First-principles data

near-interfacial V_O defect with one H atom added, a-SiO$_{2}$ on a-InGaZnO$_{4}$, model #2, at a depth of 5.7 Å in amorphous SiO$_{2}$ from interface 2
functional: HISS
remark: one site in one model; the passivant doesn't stay bonded at the defect; its depth differs with its charge; not checked against measurements
binding energy (positive if bound) relative to a free H atom (Fermi level at the VBM of amorphous InGaZnO4): 5.37 eV
binding energy (positive if bound) relative to a free H atom (Fermi level at mid-gap of amorphous InGaZnO4): 3.59 eV

N on C's site with added H near the interface of SiO2 on 4H-SiC(11-20), 2.4 Å deep in the 4H-SiC, measured from interface 1
functional: HSE06
remark: one site in one model; the passivant doesn't stay bonded at the defect; not checked against measurements
binding energy (positive if bound) relative to a free H atom (charge 0 before and after): 3.12 eV
binding energy (positive if bound) relative to a free H atom (Fermi level at mid-gap of 4H-SiC): 2.95 eV
binding energy (positive if bound) relative to a free H atom (Fermi level at the CBM of 4H-SiC): 1.97 eV

tungsten on the gallium site with added hydrogen near the interface of a-Al$_{2}$O$_{3}$ on a-InGaZnO$_{4}$, at a depth of 0.5 Å in amorphous InGaZnO$_{4}$ from interface 1
functional: r2SCAN
remark: one site in one model; includes a wider rearrangement of the stack; not checked against measurements
binding energy (positive if bound) relative to a free H atom (charge +2 before and after): 2.54 eV

Si dangling bond (backed by two O and one Si) with added H near the interface of SiO2 on Si(001) (model 2), at a depth of 0.9 Å in amorphous SiO$_{2}$ from interface 1
functional: HISS
remark: one site in one model; the defect moves or rebonds away from this site; a lower structure may be missing; the same calculation in HSE06 missed its lab check
binding energy (positive if bound) relative to a free H atom (Fermi level at the VBM of Si): 1.85 eV
binding energy (positive if bound) relative to a free H atom (Fermi level at mid-gap of Si): 2.55 eV
binding energy (positive if bound) relative to a free H atom (Fermi level at the CBM of Si): 3.25 eV